Calculated properties

Task: estimate the hybrid DFT (HSE06) result for the Ge_Zr–Cl_O pair in monoclinic ZrO2 (P21/c, No. 14) (charge 0, spin 1/2, on the O site with 3 Zr at a mean 2.09 Å, about C1 symmetry, nucleus: Zr with 6 O at 2.05 to 2.24 Å and 1 Cl at 2.44 Å, 4.57 Å from the atom with the most spin) (remark: this charge is never the stable one).
Answer: ⁹¹Zr quadrupole coupling constant CQ -14.8 MHz, electric field gradient asymmetry parameter 0.88, spin density integrated over the atom's Voronoi cell 0.023 electrons, site-projected net spin of s character (PAW sphere) 0.003 electrons, atomic p spin population ρp (PAW sphere) 0.001 electrons and d-orbital spin population in the atom's PAW sphere 0.015 electrons